First-principles data

[HSE06 on r2SCAN geometries] AlN (P63mc) with Sb on 2.78% of the N sites (1.3×10²¹ cm⁻³), periodic array of neutral dopants, at the undoped r2SCAN lattice, no spin-orbit coupling (remark: not checked against measurements): calculated mean energy of the lowest impurity band in the gap (above the valence band edge) = 1.62 eV, calculated bottom of the lowest impurity band in the gap (above the valence band edge) = 1.58 eV, calculated top of the lowest impurity band in the gap (above the valence band edge) = 1.75 eV, filling of the lowest impurity band in the gap = 100 %, share on Sb of the lowest impurity band in the gap = 54 %, share on Sb's neighbors of the lowest impurity band in the gap = 14 %